| compound | space group | case | functional | remark | result |
|---|---|---|---|---|---|
| InAs | #216 | in biaxial tension in (111), equal strains in the plane, free along its normal | r2SCAN meta-GGA | - | strain energy (at 0.8% biaxial strain) 1.4 meV/atom; strain energy (at 2% biaxial strain) 8.3 meV/atom; strain energy (at 4% biaxial strain) 31.9 meV/atom; strain energy (at 6% biaxial strain) 68.5 meV/atom; strain energy (at 8% biaxial strain) 116.1 meV/atom; strain energy (at 10% biaxial strain) 172.5 meV/atom |
| W | #229 | ordered alloy with niobium at a site fraction x = 1/16 on the tungsten sublattice, neutral W15Nb cell of symmetry Pm-3m, in tension along [100], other stresses relaxed | r2SCAN meta-GGA | - | strain energy (at 1% tensile strain) 2.2 meV/atom; strain energy (at 2.5% tensile strain) 13.3 meV/atom; strain energy (at 5% tensile strain) 49.1 meV/atom; strain energy (at 7.5% tensile strain) 102.0 meV/atom; strain energy (at 10% tensile strain) 167.1 meV/atom; strain energy (at 12.5% tensile strain) 238.2 meV/atom |
| GeTe | #160 | polar rhombohedral structure, in shear on (11-20) along [-1101], other stresses relaxed | r2SCAN meta-GGA | the structure may change to another form before the highest stress | strain energy (at 5.7% shear strain) 9.3 meV/atom; strain energy (at 6.1% shear strain) 10.6 meV/atom; strain energy (at 7% shear strain) 13.7 meV/atom; strain energy (at 8.8% shear strain) 20.5 meV/atom; strain energy (at 10.5% shear strain) 28.2 meV/atom; strain energy (at 11.3% shear strain) 31.9 meV/atom |
| SiC | #186 | wurtzite structure, in tension along [0001], other stresses relaxed | r2SCAN meta-GGA | - | strain energy (at 1% tensile strain) 1.8 meV/atom; strain energy (at 2.5% tensile strain) 11.0 meV/atom; strain energy (at 5% tensile strain) 42.4 meV/atom; strain energy (at 7.5% tensile strain) 91.0 meV/atom; strain energy (at 10% tensile strain) 153.3 meV/atom; strain energy (at 12.5% tensile strain) 225.1 meV/atom |
| NbSi₂ | #180 | C40 structure, in tension along [0001], other stresses relaxed | r2SCAN meta-GGA | - | strain energy (at 1% tensile strain) 1.9 meV/atom; strain energy (at 2.5% tensile strain) 11.4 meV/atom; strain energy (at 5% tensile strain) 42.1 meV/atom; strain energy (at 7.5% tensile strain) 87.5 meV/atom; strain energy (at 10% tensile strain) 143.9 meV/atom; strain energy (at 12.5% tensile strain) 209.4 meV/atom |
| InP | #186 | wurtzite structure, in shear on (0001) along [2-1-10], other stresses relaxed | r2SCAN meta-GGA | - | strain energy (at 21% shear strain) 92.8 meV/atom; strain energy (at 24.5% shear strain) 122.6 meV/atom; strain energy (at 28% shear strain) 154.7 meV/atom; strain energy (at 31.5% shear strain) 188.0 meV/atom; strain energy (at 33.2% shear strain) 204.5 meV/atom; strain energy (at 35% shear strain) 220.6 meV/atom |
| PtSi | #62 | MnP-type structure, axes b < a < c, in shear on (101) along [010], other stresses relaxed | r2SCAN meta-GGA | in r2SCAN the structure is unstable, or nearly so, even before it's strained | strain energy (at 15.4% shear strain) 59.3 meV/atom; strain energy (at 17.5% shear strain) 71.9 meV/atom; strain energy (at 21% shear strain) 86.3 meV/atom |
| TaLiO₃ | #161 | LiNbO3-type structure, in tension along [10-11], other stresses relaxed | r2SCAN meta-GGA | past the first instability in r2SCAN | strain energy (at 10% tensile strain) 58.5 meV/atom |
| Ge | Fd-3m | ordered alloy with Se on 1 of 16 Ge sites, neutral Ge15Se cell of symmetry F-43m, in tension along [111], other stresses relaxed | r2SCAN meta-GGA | - | strain energy (at 1% tensile strain) 0.6 meV/atom; strain energy (at 2.5% tensile strain) 3.7 meV/atom; strain energy (at 5% tensile strain) 15.1 meV/atom; strain energy (at 7.5% tensile strain) 33.6 meV/atom; strain energy (at 10% tensile strain) 58.1 meV/atom; strain energy (at 12.5% tensile strain) 87.5 meV/atom |
| BAs | F-43m | in uniaxial strain normal to (100), lateral lattice held | r2SCAN meta-GGA | - | strain energy (at 18% tensile strain) 338.5 meV/atom; strain energy (at 21% tensile strain) 446.8 meV/atom; strain energy (at 24% tensile strain) 565.1 meV/atom; strain energy (at 27% tensile strain) 690.6 meV/atom; strain energy (at 30% tensile strain) 820.5 meV/atom; strain energy (at 33% tensile strain) 952.5 meV/atom |
| Cu | #225 | ordered alloy with osmium at a site fraction x = 1/16 on the copper sublattice, neutral Cu15Os cell of symmetry Im-3m, in tension along [110], other stresses relaxed | r2SCAN meta-GGA | run without spin, though a magnetic state lies lower at the highest stress | strain energy (at 1% tensile strain) 0.5 meV/atom; strain energy (at 2.5% tensile strain) 3.0 meV/atom; strain energy (at 5% tensile strain) 10.2 meV/atom; strain energy (at 6.2% tensile strain) 14.6 meV/atom; strain energy (at 6.7% tensile strain) 16.2 meV/atom; strain energy (at 7.5% tensile strain) 19.0 meV/atom |
| Co | #225 | in tension along [110], other stresses relaxed | GGA-PBEsol | past the first instability in PBEsol | strain energy (at 6.2% tensile strain) 30.3 meV/atom; strain energy (at 7.5% tensile strain) 40.6 meV/atom; strain energy (at 8.6% tensile strain) 50.0 meV/atom; strain energy (at 10% tensile strain) 61.7 meV/atom; strain energy (at 12.5% tensile strain) 79.7 meV/atom |
| TaC | #225 | in tension along [110], other stresses relaxed | r2SCAN meta-GGA | past the first instability in r2SCAN | strain energy (at 40% tensile strain) 1211.0 meV/atom; strain energy (at 42.5% tensile strain) 1304.8 meV/atom; strain energy (at 45% tensile strain) 1396.6 meV/atom |
| AlCo | #221 | in tension along [221], other stresses relaxed | r2SCAN meta-GGA | run without spin, though a magnetic state lies lower at the highest stress | strain energy (at 15% tensile strain) 197.1 meV/atom |
| Ru | #225 | in biaxial tension in (110), equal strains in the plane, free along its normal | r2SCAN meta-GGA | past the first instability in r2SCAN | strain energy (at 15% biaxial strain) 839.2 meV/atom; strain energy (at 16% biaxial strain) 918.0 meV/atom |
| Al₂Pt | #225 | fluorite-type structure, in biaxial tension in (100), equal strains in the plane, free along its normal | r2SCAN meta-GGA | past the first instability in r2SCAN | strain energy (at 12% biaxial strain) 254.3 meV/atom; strain energy (at 14% biaxial strain) 338.3 meV/atom; strain energy (at 16% biaxial strain) 429.2 meV/atom; strain energy (at 18% biaxial strain) 526.3 meV/atom; strain energy (at 20% biaxial strain) 628.7 meV/atom; strain energy (at 22% biaxial strain) 734.8 meV/atom |